Calculated properties

According to optB88-vdW//rev-vdW-DF2, CF3 adsorbed on Rh(111) precovered with 6.0 O per nm² (1.01 nm² cell) (remark: the same calculation in rev-vdW-DF2 missed its lab check on clean surfaces) has a formation energy (against HF(g), CH4(g) and H2(g)) of 2.09 eV and a change in adsorption energy from the clean surface (positive if weaker) of 0.13 eV.